Simulation summary

interfacial Ga at coincident Mo(110)/TiN(001), one solute per 0.84 nm² of interface, lattice-matched at 12:10 surface cells with a 26.2° twist, mismatch strain of -1.9% and -4.1% taken up by TiN / r²SCAN (remark: not checked against measurements; an idealized interface, with no sites tried inside the TiN) / segregation energy from a substitutional site in bulk Mo (negative if bound) (most stable site) -0.60 eV
yttrium at the Σ9 (114)[1-10] symmetric tilt grain boundary in bcc molybdenum, A = 0.84 nm² per solute / r²SCAN (remark: this method missed its lab check) / segregation energy from a substitutional site in bulk Mo (negative if bound) (most stable site) -2.62 eV
Zn-segregated Mo(110)/Ru(0001) coincidence interface, interfacial solute density of one atom per 1.05 nm², 15:16 surface cells in coincidence at 24.7°, ruthenium layer strained by 3% and 0.9% / r²SCAN (remark: not checked against measurements; an idealized interface, with no sites tried inside the Ru) / segregation energy from a substitutional site in bulk Mo (negative if bound) (most stable site) -0.49 eV
P solute at the Mo(110)∥BLG coincidence-lattice interface, solute replacing Mo at its most open site, area per solute 1.12 nm², 16:22 surface unit-cell matching, misorientation 6.2°, graphene ε = -0.1% / -2.6% / r²SCAN+rVV10 (remark: not checked against measurements; an idealized interface, with no sites tried inside the graphene) / segregation energy from a substitutional site in bulk Mo (negative if bound) -1.96 eV